First-principles data

DFT (r2SCAN) gives one added atom of antimony in NbB₂ in P6/mmm (B-site kick-out, with the displaced B kept in the cell) a magnetic moment on the Sb atom of 0 μ_B, a relaxation volume of 32.2 Å3, a nearest Sb–B separation of 2.12 Å and a nearest Sb–Nb separation of 2.67 Å.